Calculated properties

DFT-r2SCAN predicts that a neutral C interstitial in Ba8IrO2 (space group P-1) (33-atom cell) has a maximum host-atom displacement Δr_max of 0.814 Å.
DFT-HSE06 predicts that a neutral missing S atom (site 2 of 4) in CsVP₂S₇ (space group C2) (33-atom cell) has a maximum host-atom displacement Δr_max of 0.391 Å.
DFT-r2SCAN predicts that a neutral interstitial Xe atom in Sc₂ZrO (space group Cmmm) (36-atom cell) has a maximum host-atom displacement Δr_max of 2.431 Å.
DFT-r2SCAN gives a neutral Nb interstitial in Ti₄NbAl₅ (space group Cm) (30-atom cell) a maximum host-atom displacement Δr_max of 2.522 Å.
DFT-r2SCAN predicts that a neutral interstitial Li atom in MnB₂TiO₆ (space group R3̄) (40-atom cell) has a maximum host-atom displacement Δr_max of 0.267 Å.
DFT-r2SCAN predicts that a neutral Si interstitial in La₂RhSi₃ (space group P6/mmm) (24-atom cell) has a maximum host-atom displacement Δr_max of 2.197 Å.
DFT-r2SCAN gives a neutral P interstitial in Hf₄Bi₂AsP (space group P3̄m1) (32-atom cell) a maximum host-atom displacement Δr_max of 0.422 Å.
DFT-r2SCAN predicts that a neutral missing Rb atom (16-fold site) in Rb₄Au₂O (space group C2/m) (35-atom cell) has a maximum host-atom displacement Δr_max of 2.070 Å.
DFT-r2SCAN predicts that a neutral He interstitial in Ta2NbMoB4 (space group Amm2) (24-atom cell) has a maximum host-atom displacement Δr_max of 0.125 Å.
DFT-r2SCAN predicts that a neutral Se interstitial in MnZnSnSe4 (space group Imma) (28-atom cell) has a maximum host-atom displacement Δr_max of 1.266 Å.
DFT-r2SCAN predicts that a neutral interstitial B atom in Sc₄BiTe₂Se (space group P2/m) (32-atom cell) has a maximum host-atom displacement Δr_max of 0.510 Å.
DFT-r2SCAN predicts that a neutral La interstitial in Sr2LaRh (space group Cm) (36-atom cell) has a maximum host-atom displacement Δr_max of 2.663 Å.
DFT-r2SCAN gives a neutral interstitial B atom in Sc₂ZrPd₃ (space group P4/mmm) (24-atom cell) a maximum host-atom displacement Δr_max of 0.314 Å.
DFT-r2SCAN predicts that a neutral Mn interstitial in K₃MnH₅ (space group I4/mcm) (36-atom cell) (remark: not the ground state) has a maximum host-atom displacement Δr_max of 1.278 Å.
DFT-PBEsol gives a neutral interstitial O atom in ScPtIn₂ (space group C2/m) (32-atom cell) a maximum host-atom displacement Δr_max of 0.627 Å.
DFT-r2SCAN predicts that a neutral Ca interstitial in CaC6 (space group P63/mmc) (42-atom cell) (remark: doubtful: the cell, or its vacuum, may be too small for this result) has a maximum host-atom displacement Δr_max of 1.922 Å.
r²SCAN+D3(BJ) predicts that a neutral Bi interstitial in Bi₃Sb₃Se₂Te₇ (space group P1) (30-atom cell) has a maximum host-atom displacement Δr_max of 1.807 Å.
DFT-r2SCAN gives a neutral Sr interstitial in Ba₄SrAu₂O₈ (space group I4/mmm) (30-atom cell) a maximum host-atom displacement Δr_max of 0.667 Å.
DFT-HSE06 predicts that a neutral N interstitial in BaLaNO (space group Pmc2₁) (32-atom cell) has a maximum host-atom displacement Δr_max of 0.236 Å.
DFT-r2SCAN predicts that a neutral H interstitial in Zn3Sn2O7 (space group Cmc21) (48-atom cell) has a maximum host-atom displacement Δr_max of 0.359 Å.
DFT-r2SCAN predicts that a neutral interstitial Li atom in Ge₅Si₇ (space group P2) (48-atom cell) has a maximum host-atom displacement Δr_max of 0.086 Å.
DFT-PBEsol predicts that a neutral interstitial Li atom in Si₆C₅Ge (space group P4̄m2) (48-atom cell) has a maximum host-atom displacement Δr_max of 1.716 Å.
DFT-PBEsol gives a neutral Pd vacancy (site 2 of 2) in Ba5Pd2Sn (space group Fmmm) (32-atom cell) a maximum host-atom displacement Δr_max of 0.192 Å.
DFT-r2SCAN gives a neutral N vacancy (site 6 of 8) in SnGe2Si3N8 (space group Pm) (28-atom cell) a maximum host-atom displacement Δr_max of 0.551 Å.